Computed values

Crystal & System & Theory & Remark & Result \\
\hline
Pt segregated to the coincidence interface between Mo(110) and TiN(001) & area per solute 0.84 nm², supercell with 12:10 surface cells, rotation angle 26.2°, in-plane strains in TiN of -1.9% and -4.1% & DFT-PBEsol & the same calculation in r2SCAN missed its lab check; an idealized interface, with no sites tried inside the TiN; the fracture surfaces are metastable & free-surface minus interface segregation energy per solute atom (Rice-Wang, negative = embrittling), with the solute on the TiN fracture surface 3.10 eV \\
Sb at the Σ13 (431)[-111] symmetric tilt grain boundary in bcc Mo & one solute atom per 1.01 nm² & DFT-PBEsol & only its sign in r2SCAN was checked against measurements & Rice-Wang change in work of separation per solute atom, solute left in its as-cleaved position (negative if embrittling) -1.85 eV \\
Sn at the coincidence-site interface formed by Mo(110) and 3C-SiC(111) with Si termination & area per solute 0.84 nm², supercell with 6:5 surface cells, rotation angle 19.5°, in-plane strains in SiC of 2.3% and 0.2% & RPBE & the same calculation in r2SCAN missed its lab check; an idealized interface, with no sites tried inside the SiC & Rice-Wang change in work of separation per solute atom, solute on the Mo fracture surface (negative if embrittling) -2.38 eV \\
Ca at the coincidence interface of Cu(111) with β-Si3N4(0001) & one solute atom per 0.50 nm², matched at 9:1 surface cells, rotated by 0°, Si3N4 strained by -0.3% and -0.3% & DFT-r2SCAN & this method missed its lab check; an idealized interface, with no sites tried inside the Si3N4; the conductor would break within itself first; the fracture surfaces are metastable & Rice-Wang change in work of separation per solute atom, solute on the Cu fracture surface (negative if embrittling) -1.21 eV; work of separation with solute minus that without, per area (solute on the Cu side of the fracture) -0.39 J m⁻² \\